Computed values

formula & space group & method & remark & result \\
\hline
SrGeTe$_{2}$ & R$\bar{3}$m & PET-MAD-S 1.6 (machine-learned potential) & without LO-TO splitting & highest zone-center phonon 156 cm⁻¹ \\
ordered Sn$_{0.5}$Si$_{2.5}$C & Amm2 & rSCAN & - & density of states within about 0.2 eV of the Fermi level 0.208 states/eV per atom \\